[DFT-HSE06] monoclinic HfO2 (space group P21/c), Y on Hf's site, charge 0, spin 1/2, about C1 symmetry, nucleus: Hf with 7 O at 2.05 to 2.25 Å, 3.52 Å from the atom with the most spin (remark: a lower, rearranged state exists; the isotropic part lacks core polarization): principal ¹⁷⁷Hf hyperfine value (smallest in size) = -2.27 MHz, principal ¹⁷⁷Hf hyperfine value (middle in size) = -2.36 MHz, principal ¹⁷⁷Hf hyperfine value (largest in size) = -2.46 MHz